NiSe5SF2 (P1, No. 1) was studied in r2SCAN+rVV10, where its unit-cell parameter b equals 7.029 Å, its length of lattice vector c equals 7.105 Å, its crystallographic density Dx equals 4.596 g cm⁻³ and its mean distance to the closest neighbouring atom equals 2.095 Å. Fe2CoPt2Ni (P4mm) was studied in PBEsol+DMFT, where its calculated band gap equals 0.00 eV. C3F3BrN2S3 (P21/m) was studied in rVV10, where its ΔEf equals -0.36 eV/atom. Within DFT (PBEsol), hexagonal diamond silicon (P6_3/mmc, No. 194) is found to have a G_VRH of 60.42 GPa, an E_VRH of 149.2 GPa, an elastic stiffness coefficient c11 of 184.9 GPa, an elastic stiffness coefficient c12 of 54.60 GPa and an elastic stiffness coefficient c13 of 38.50 GPa. Experimentally, Si (Fd-3m) has a shear modulus of 66.5 GPa and a Young's modulus of 161 GPa (polycrystal).